Compound & Space group & System & Method & Remark & Phonon thermal conductivity (κ$_{ph}$) [W/m·K] & Lattice thermal conductivity κ$_{l}$ in the absence of isotopic disorder [W/m·K] & Lattice thermal conductivity κ$_{L}$ for 100 nm grains [W/m·K] & Phonon thermal diffusivity [mm²/s] & Volumetric heat capacity at constant volume [MJ/(m³ K)] & Heat-capacity-weighted anharmonic linewidth-to-frequency ratio in percent \\
\hline
ScOF & P21/c & at 600 K & r²SCAN & - & 3.5 & 3.5 & 3.2 & 1.1 & 3.16 & 4.3 \\
AuAsSe & Cm & at 300 K & r2SCAN+rVV10 & metallic, and in good metals electrons carry most of the heat; the lattice part leaves out scattering by electrons, so may be too high & 10 & 11 & 6.4 & 5.9 & 1.77 & 0.75 \\